According to DFT (LDA), Be-substituted ZnO in the layered hexagonal phase, kept flat, with Be at 25% cation-site occupancy (Zn36Be12O48 SQS supercell, one configuration, coherent with wurtzite (0001) at +3% biaxial strain) (remark: not checked against measurements) has an energy relative to the wurtzite film of 172.4 meV per formula unit.
At the DFT-PBEsol level, layered hexagonal (held flat) AlN with O on 6.25% of anion sites and compensating vacancies on 2.08% of cation sites (clamped to the wurtzite phase's (0001) plane at -1% biaxial strain, Al47N45O3 cell) (remark: not checked against measurements) shows an energy relative to the wurtzite film of 441.6 meV per formula unit.
According to DFT-r2SCAN, layered hexagonal phase of AlN containing zinc at 8.33% and titanium at 8.33% of the cation sites, constrained to stay flat (Al40Zn4Ti4N48 SQS supercell, one configuration, coherent with wurtzite (0001) at -3% biaxial strain) (remark: not checked against measurements) has an energy relative to the wurtzite film of 597.6 meV per formula unit.